Calculated properties

Compound, Symmetry, System, Theory, Remark, Result
TiSn2TaS8 (titanium tin tantalum sulfide), -, "neutral v_S defect (next to 2 Sn and 1 Ti) in a sheet, 36-atom cell", rev-vdW-DF2, -, density of states within about 0.4 eV of the Fermi level 0.152 states/eV per atom
trigonal intermetallic La3RhAg2In3, P31m, "neutral v_Ag defect, 27-atom cell", optB88-vdW, -, density of states within about 0.4 eV of the Fermi level 0.926 states/eV per atom
monoclinic LuScTa2O8 (lutetium scandium tantalum oxide), C2, -, DFT-HSE06, -, computed band gap 5.45 eV
rhombohedral LaYO2 (lanthanum yttrium oxide), R-3m, "(10-10) face, 11.0 Å film", DFT-PBEsol, -, surface energy 0.82 J/m²
tetragonal VY2PO8, I-4m2, "N_O defect (next to 1 P), 1 in 24", DFT (LDA), doubtful: it includes the strain energy of another functional's geometry, substitution energy 5.15 eV
HfS2Cl2, C2/m, -, r²SCAN+D3(BJ), -, computed band gap 1.89 eV
cubic MgNi2Sb (magnesium nickel antimonide), Fm-3m, "Mn_Ni defect, 1 in 16", r²SCAN+rVV10, -, density of states within about 0.4 eV of the Fermi level 0.419 states/eV per atom; spin polarisation near the Fermi level 0.95 %; net spin moment of the cell 3.691 μB; largest spin moment on one atom 3.622 μB
Ca4HfNb3N8, R-3m, "neutral Ca vacancy (site 1 of 2), 32-atom cell, from the pure elements", DFT-HSE06, doubtful: it includes the strain energy of another functional's geometry, formation energy 2.51 eV
trigonal HgSnSe (mercury tin selenide), P3m1, "(11-20) face, 4.1 Å film", DFT-PBEsol, -, ionization energy 4.70 eV
YRuSb2, P4/nmm, "(100) surface, 13.0 Å film", DFT-HSE06, -, work function 4.00 eV
CuI, -, sheet, DFT-PBEsol, -, ionization energy 4.67 eV
tetragonal La4Ni3Sb8 (lanthanum nickel antimonide), P-4m2, "Bi_Sb defect (site 3 of 4), 6.25% Bi", TM, doubtful, density of states within about 0.4 eV of the Fermi level 0.591 states/eV per atom
Co2Ni5RuGe2Si6, P1, -, DFT-PBEsol, -, volume 11.5 Å³ per atom
triclinic Pd5Se2 (palladium selenide), P-1, "I_Se defect, 1 in 8", r²SCAN+SOC, doubtful: it includes the strain energy of another functional's geometry, substitution energy 1.16 eV
tetragonal Sr2CuSb (strontium copper antimonide), I4/mmm, -, DFT-PBEsol, -, volume 28.9 Å³ per atom
triclinic Ga2PSb, P1, "neutral Ga_Sb defect (site 1 of 2), 32-atom cell", DFT-r2SCAN, -, mean outward shift of the defect site's first shell of neighbours -0.147 Å; largest shift of a host atom 0.241 Å
tetragonal intermetallic Pt3AuZn4, P4/mmm, -, SevenNet-l3i5 (machine-learned potential), without LO-TO splitting, highest zone-center phonon 206 cm⁻¹
BaCaBiBr, R-3m, "(10-11) surface, 13.5 Å film", DFT-r2SCAN, -, ionization energy 3.72 eV
monoclinic InAlTe3 (indium aluminum telluride), P2_1/c, "(010) face, 12.2 Å film", DFT-r2SCAN, -, ionization energy 5.78 eV
trigonal intermetallic Mg3Y3IrPt2, P31m, "neutral Pt_Mg defect, 27-atom cell, from the pure elements", DFT-PBEsol, -, formation energy -0.49 eV
tetragonal STO, I4/mcm, "Mg_Ti defect, 1 in 8", MACE-MPA-0+D3(BJ) (machine-learned potential), -, substitution energy 5.29 eV
BaMgZn2Ga2, P-3m1, -, SevenNet-0 (machine-learned potential), -, bulk modulus 40 GPa
orthorhombic intermetallic RuAl6, Cmcm, "Pd_Al defect (site 3 of 3), 1 in 24", DFT-PBEsol, -, density of states within about 0.4 eV of the Fermi level 0.278 states/eV per atom
monoclinic Nb8Fe2PdSb4 (niobium iron palladium antimonide), C2, "Mo_Nb defect, 1 in 16", DFT-HSE06, doubtful: the cell isn't fully relaxed, density of states within about 0.4 eV of the Fermi level 0.412 states/eV per atom